{"compound": "reaction of [Hf(OH)4(H2O)2] with CH3O3S⁻ and H⁺ in water to give [Hf(CH3O3S)(OH)3(H2O)2] and H2O", "system": "ligand, in any protonation state: methanesulfonate", "method": "ωB97M-V/SMD//B3LYP-D4 with no outer waters and a literature proton hydration energy", "remark": "not checked against measurements, and ωB97M-V/SMD's mean absolute error on binding constants is 8.1 log units", "log10 of the equilibrium constant at 25 °C": 5.3, "standard Gibbs energy of reaction at 25 °C [kJ/mol]": -30.2}
{"compound": "complexation of aqueous [CrO2(OH)2] by H2O2 to form [CrO2(O2)(H2O)] with loss of H2O", "system": "ligand, in any protonation state: peroxide", "method": "PBE0-D3(BJ)/SMD//B3LYP-D4 with 12 explicit outer waters", "remark": "not checked against measurements, and ωB97M-V/SMD's mean absolute error on binding constants is 1.8 log units; a species often fell apart among outer waters", "log10 of the equilibrium constant at 25 °C": 7.0}
{"compound": "[Hf(OH)4(H2O)2](aq) + C2H6O2 ⇌ [Hf(C2H5O2)(OH)3(H2O)](aq) + 2 H2O", "system": "ligand, in any protonation state: ethylene glycol", "method": "DLPNO-CCSD(T)/CBS//B3LYP-D4 plus ωB97M-V/SMD solvation with no outer waters", "remark": "not checked against measurements, and ωB97M-V/SMD's mean absolute error on binding constants is 8.1 log units", "log10 of the equilibrium constant at 25 °C": 1.8}
{"compound": "[Hf(C2H5NO2)(OH)4(H2O)](aq) + C2H5NO2 ⇌ [Hf(C2H4NO2)2(OH)2(H2O)](aq) + 2 H2O", "system": "ligand, in any protonation state: glycinate", "method": "r²SCAN-D4/SMD//B3LYP-D4 with no outer waters", "remark": "not checked against measurements, and ωB97M-V/SMD's mean absolute error on binding constants is 8.1 log units", "log10 of the equilibrium constant at 25 °C": 4.4}